First-principles data

Si<sub>2</sub>Cl<sub>6</sub>* ⟶ SiCl<sub>2</sub>SiCl<sub>3</sub>* + Cl* on the Si-terminated ZrSi<sub>2</sub>(021) surface (c < a < b) | harmonic transition-state theory on rev-vdW-DF2 (remark: this method missed its lab check on barriers; an adsorbed state has a lower form, perhaps behind a barrier; DFT didn't follow the whole path) | log10 of the forward rate constant in s⁻¹ (200 °C) 10.1 | log10 of the forward rate constant in s⁻¹ (300 °C) 10.4 | log10 of the forward rate constant in s⁻¹ (400 °C) 10.6
F absorbed interstitially just under the (110) surface of W, 6 F adatoms per cell (10.5 nm⁻²), the most weakly bound one moved to its preferred site between 2.15 and 4.3 Å deep while the rest remain adsorbed | r²SCAN+rVV10 on rescaled rev-vdW-DF2 geometries (remark: the same calculation in rev-vdW-DF2 missed its lab check on pure metals) | energy relative to F on the surface 6.46 eV
amorphous multicomponent oxide with In, Ga and Zn cations in a mole ratio of 3:2:1, O atom (bonded to 2 In and 2 Ga; 2.68 Å from the defect) at an O vacancy holding two H (charge +2; as one H on metal and a hydroxyl; the missing O was bonded to 2 In and 2 Ga; nearest metals Ga at 1.7 Å, In at 2.3 Å, In at 2.4 Å, Ga at 2.6 Å and In at 3.5 Å) | LAK on r²SCAN geometries (remark: such values missed their lab check; a learned potential made the glass) | quadrupole coupling C_Q of ¹⁷O 3.43 MHz
a shorted capacitor of wurtzite Al0.86Sc0.14N (0001) between N-ended WN(0001) electrodes, 8 cation planes thick, ordered alloy with zigzag chains of the rarer cation, NiAs-type WN strained to fit the film, abrupt single-domain model | PBEsol on r²SCAN+rVV10 geometries (remark: the same calculation in HSE06 missed its lab check; an electrode reconstructed) | electron barrier (interface that the polarization points away from) 2.61 eV | electron barrier (interface that the polarization points toward) 2.89 eV | hole barrier (interface that the polarization points away from) 0.80 eV | hole barrier (interface that the polarization points toward) 0.52 eV
gas-phase dissociation Cu(nacnac)(PF3) → Cu(PF3) + nacnac, nacnac: N,N'-dimethyl-2,4-pentanediiminato | r²SCAN-D4//ωB97X-D3(BJ) (remark: not checked against measurements) | bond dissociation energy at 0 K 4.62 eV
polar orthorhombic Hf<sub>0.5</sub>Zr<sub>0.5</sub>O<sub>2</sub>(111) thin film (space group Pca2_1) with platinum (111) top and bottom electrodes shorted together, 6 cation planes thick, ordered alloy, fcc Pt strained to fit the film, abrupt single-domain model, polarization counted from cubic fluorite, with Al in place of all the outermost cations and 1/2 O removed for each outermost cation at its top interface, polarized away from the top interface | PBEsol on r²SCAN+rVV10 geometries (remark: not checked against measurements; an electrode reconstructed; an electrode reconstructed in the reference capacitor) | shift of the top interface's electron barrier from the stoichiometric interface's 0.00 eV
4H-SiC, boron-magnesium pair (BC–MgSi), Si_h–C_k site pair, total magnetization 1 μ_B (q = 0) and 0 μ_B (q = -1) | DFT-r2SCAN (remark: one charge is never the lowest (negative U); such barriers missed their lab check, and real ones can be far lower) | Marcus capture barrier (hole capture at charge -1) 0.04 eV
wurtzite GaN, boron-zinc pair (BGa–ZnGa), charge 0, spin 1/2, about C1 symmetry, nucleus: Ga with 4 N at 1.92 to 1.94 Å, 1.94 Å from the atom with the most spin | PBEsol on HSE06 geometries | quadrupole coupling eQVzz/h of ⁶⁹Ga 8.65 MHz | net spin on the atom (in its Voronoi cell) 0.001 electrons
amorphous Ga-Zn-O with Ga:Zn = 1:2, O atom (bonded to 2 Ga and 1 Zn; 1.77 Å from the defect) at interstitial H (charge -1; as a hydroxyl; nearest metals Zn at 2.4 Å, Ga at 2.6 Å, Zn at 2.6 Å, Ga at 2.6 Å and Zn at 3.0 Å) | LAK on r²SCAN geometries (remark: such values missed their lab check; a learned potential made the glass; metals trap two of the electrons, and in HSE06 such forms are almost never as stable as charge +1) | quadrupole coupling C_Q of ¹⁷O 4.01 MHz
amorphous multicomponent oxide with In, Ga and Zn cations in a mole ratio of 4:1:1, O atom (bonded to 2 In and 1 Ga; 3.49 Å from the defect) at interstitial H (charge +1; as a hydroxyl; nearest metals In at 2.5 Å, In at 2.6 Å, In at 2.6 Å, In at 2.7 Å and Ga at 2.8 Å) | DFT-r2SCAN (remark: such values missed their lab check; a learned potential made the glass; the sign means little, as η is near 1) | quadrupole coupling C_Q of ¹⁷O 3.94 MHz | field-gradient asymmetry η 0.94
bixbyite In<sub>2</sub>O<sub>3</sub>, substitutional technetium on the indium site (TcIn), charge +3, spin 1/2, on the In site with 6 O at a mean 2.19 Å, about C2 symmetry, nucleus: O with 1 Tc at 1.78 Å and 1 In at 2.40 Å, 1.78 Å from the atom with the most spin, mean of 2 alike | r²SCAN on HSE06 geometries (remark: the sign means little, as η is near 1) | quadrupole coupling eQVzz/h of ¹⁷O -3.23 MHz
Be/Si co-doped rocksalt AlN with 25% Be and 25% Si on the cation sites, cell and ions relaxed to zero stress, single Al<sub>24</sub>Be<sub>12</sub>Si<sub>12</sub>N<sub>48</sub> SQS cell | HSE06 on r²SCAN+rVV10 geometries (remark: not checked against measurements) | highest filled level relative to the wurtzite phase's (aligned at the anions) 0.09 eV | lowest empty level relative to the wurtzite phase's (aligned at the anions) -0.13 eV
shorted metal-ferroelectric-metal structure of Pca2_1 ZrO<sub>2</sub>(111) with Ru(0001) as top and bottom electrodes, 6 cation planes thick, hcp Ru strained to fit the film, abrupt single-domain model, polarization counted from cubic fluorite, with 1 O added for each outermost cation at its top interface, polarized away from the top interface | PBEsol on r²SCAN+rVV10 geometries (remark: not checked against measurements) | shift of the top interface's electron barrier from the stoichiometric interface's 0.71 eV
substitutional Ti on one Al site 5.7 Å below the Al-terminated NiAl(100) surface | BEEF-vdW on rescaled rev-vdW-DF2 geometries (remark: the same calculation in rev-vdW-DF2 missed its lab check on pure metals; the clean slab may be magnetic) | substitution energy (Ti taken from solid Ti, Al returned to solid Al) 0.56 eV
MoSi<sub>2</sub> (I4/mmm), cleavage along a (001) plane doped with Ti at Mo sites, C11b structure, Ti sheet of 2.44 nm⁻² or 1 per 4 primitive surface cells, uncharged cell, fracture plane between atomic layers spaced 1.33 Å, Si outermost on each face, relaxed cleaved surface carrying the Ti | DFT-r2SCAN | Bader charge of Ti 1.25 e | shortest Ti-Si distance 2.547 Å | height of Ti above the outermost host atom -0.93 Å
bare Ti(0001), ordered monolayer of the amine C6H7N (R-NH2 → RNH2*, R = phenyl), 3.85 molecules per nm², 2 per cell | rev-vdW-DF2 (remark: this kind of calculation missed its lab check; r2SCAN+rVV10's magnetism here may be an artefact; not every molecule is bonded to the surface; a ring has leant over, and binds through its carbons; without spin, though the layer may be magnetic) | monolayer thickness (from the uncoated surface's top atom to the molecules', not counting H) 3.7 Å